[r²SCAN+rVV10] GeSb2S4 (space group R-3m, no. 166), -3% biaxial strain in the (0001) plane: lowest zone-centre optic mode frequency (negative when imaginary) = 42.73 cm^-1
[MACE-MPA-0 (machine-learned potential)] RbCd4P2As (space group R-3m, no. 166), +1% biaxial strain in the (0001) plane: lowest zone-centre optic mode frequency (negative when imaginary) = 36.77 cm^-1
[DFT-PBEsol] stannite-type CuZn2InS4, +1.6% uniaxial strain along [110]: lowest zone-centre optic mode frequency (negative when imaginary) = 81.48 cm^-1
[DFT (r2SCAN)] Sc2InGaO6 (space group P-3m1), -3% uniaxial strain along [0001], other dimensions held: lowest zone-centre optic mode frequency (negative when imaginary) = 83.51 cm^-1
[DFT (r2SCAN)] CsRb3Fe2O4 (space group Amm2, no. 38): lowest zone-centre optic mode frequency (negative when imaginary) = -137.3 cm^-1
[PET-OMat-S (machine-learned potential)] In2Al3P2Sb3 (space group R3m, no. 160): lowest zone-centre optic mode frequency (negative when imaginary) = 31.22 cm^-1
[DFT-PBEsol] In4BP2Sb3 (space group R3m, no. 160): lowest zone-centre optic mode frequency (negative when imaginary) = 24.89 cm^-1
[PET-OMat-S (machine-learned potential)] Al4SnSiTe2 (space group I-4, no. 82): lowest zone-centre optic mode frequency (negative when imaginary) = 62.60 cm^-1
[PET-MAD-S 1.6 (machine-learned potential)] SrPtZn2Ga (space group Imm2, no. 44): lowest zone-centre optic mode frequency (negative when imaginary) = 69.62 cm^-1
[DFT-PBEsol] Li3AgCl4 (space group R3m, no. 160), +2% biaxial strain in the (0001) plane, other dimensions held: lowest zone-centre optic mode frequency (negative when imaginary) = 26.03 cm^-1, mean high-frequency relative permittivity = 2.822, long-wavelength index of refraction (isotropic average) = 1.680, optical birefringence (extraordinary minus ordinary) = -0.014
[DFT-PBEsol] MgZn2SeTe2 (space group P3m1, no. 156), +1.2% uniaxial strain along [0001]: lowest zone-centre optic mode frequency (negative when imaginary) = 37.96 cm^-1, orientation-averaged phonon thermal conductivity at 300 K = 6.088 W m-1 K-1, 300 K lattice thermal conductivity (LTC) transverse to the c axis = 6.327 W m-1 K-1, lattice thermal conductivity in the c direction at 300 K = 5.609 W m-1 K-1, direction-averaged lattice contribution to the thermal conductivity at 300 K with every element isotopically pure = 6.288 W m-1 K-1
[DFT-PBEsol] Ni5AuSn6 (space group R-3), -2.25% biaxial strain in the (0001) plane: lowest zone-centre optic mode frequency (negative when imaginary) = 64.38 cm^-1
[DFT-PBEsol] SrIn5 (space group P6/mmm), +3.38% shear strain between [11-20] and [0001]: lowest zone-centre optic mode frequency (negative when imaginary) = 34.67 cm^-1
[SevenNet-0 (machine-learned potential)] Na2CdOTe (space group P4/mmm): lowest zone-centre optic mode frequency (negative when imaginary) = -50.09 cm^-1
[DFT-PBEsol] Pd2AuZn3 (space group P4/mmm, no. 123): lowest zone-centre optic mode frequency (negative when imaginary) = 61.73 cm^-1
[PET-OMAD-S (machine-learned potential)] Au3NbSe3Te (space group R3m, no. 160): lowest zone-centre optic mode frequency (negative when imaginary) = 28.93 cm^-1
[DFT-PBEsol] ScZrPd6 (space group P4/mmm, no. 123): lowest zone-centre optic mode frequency (negative when imaginary) = 94.20 cm^-1, phonon contribution to the basal-plane electrical resistivity at 300 K = 8.033 μΩ·cm, phonon-limited resistivity along the c axis at 300 K = 9.624 μΩ·cm, λep = 0.121, electronic mean free path at T = 300 K = 37.38 nm
[r²SCAN+D3(BJ)-ATM] Ca3AlO4F (space group I4/mcm), on the lattice of Sr3AlO4F: lowest zone-centre optic mode frequency (negative when imaginary) = -128.2 cm^-1, mean high-frequency relative permittivity = 3.185, long-wavelength index of refraction (isotropic average) = 1.785, optical birefringence (extraordinary minus ordinary) = -0.015
[DFT-PBEsol] CrFeCoSn (space group F-43m): lowest zone-centre optic mode frequency (negative when imaginary) = 209.2 cm^-1
[MACE-MPA-0 (machine-learned potential)] Ti2RuPdGa2 (space group P-6m2, no. 187), at 12 GPa: lowest zone-centre optic mode frequency (negative when imaginary) = -90.22 cm^-1
[GFN1-xTB (tight binding)] Ga4NP2As (space group I-42m, no. 121), +5.4% shear strain between [110] and [001]: lowest zone-centre optic mode frequency (negative when imaginary) = 86.07 cm^-1
[DFT-PBEsol] Sc3Cu2Sn3 (space group P-62m, no. 189): lowest zone-centre optic mode frequency (negative when imaginary) = 73.80 cm^-1
[hybrid DFT (HSE06)] Ag5Sn (space group R32, no. 155): lowest zone-centre optic mode frequency (negative when imaginary) = 64.98 cm^-1
[PBE0] NaYRuH6 (space group F-43m, no. 216): lowest zone-centre optic mode frequency (negative when imaginary) = 169.8 cm^-1
[PET-OMAD-S (machine-learned potential)] Ta2Nb4C3 (space group P-3m1, no. 164): lowest zone-centre optic mode frequency (negative when imaginary) = 35.98 cm^-1
[MACE-MPA-0 (machine-learned potential)] GeSi3 (space group I-42d, no. 122): lowest zone-centre optic mode frequency (negative when imaginary) = 123.9 cm^-1
[DFT-PBEsol] Mg2CdHgZnS5 (space group Cm, no. 8): lowest zone-centre optic mode frequency (negative when imaginary) = 32.65 cm^-1, mean high-frequency relative permittivity = 5.782, long-wavelength index of refraction (isotropic average) = 2.405
[DFT (r2SCAN)] Mg2ZnCdTe4 (space group Pm), -1.2% biaxial strain in the (001) plane: lowest zone-centre optic mode frequency (negative when imaginary) = 32.23 cm^-1, mean high-frequency relative permittivity = 6.103, long-wavelength index of refraction (isotropic average) = 2.470
[DFT-PBEsol] SrPbTi2O6 (space group Pmm2): lowest zone-centre optic mode frequency (negative when imaginary) = 62.78 cm^-1, mean high-frequency relative permittivity = 6.608, orientation-averaged phonon thermal conductivity at 300 K = 3.337 W m-1 K-1, direction-averaged lattice contribution to the thermal conductivity at 300 K with every element isotopically pure = 3.344 W m-1 K-1, long-wavelength index of refraction (isotropic average) = 2.571; vs measured: Pb0.5Sr0.5TiO3 (alloy): refractive index = 2.27 (film, at 532 nm)
[DFT-PBEsol] TiGaTa2C4 (space group P2/m, no. 10): lowest zone-centre optic mode frequency (negative when imaginary) = 52.67 cm^-1, λep = 0.587, electronic mean free path at T = 300 K = 5.442 nm
[optPBE-vdW] IrSF (space group P3m1, no. 156): lowest zone-centre optic mode frequency (negative when imaginary) = 212.6 cm^-1
[PET-OMAD-S (machine-learned potential)] HfTiN2S (space group I4mm, no. 107), -0.5% biaxial strain in the (001) plane: lowest zone-centre optic mode frequency (negative when imaginary) = 55.60 cm^-1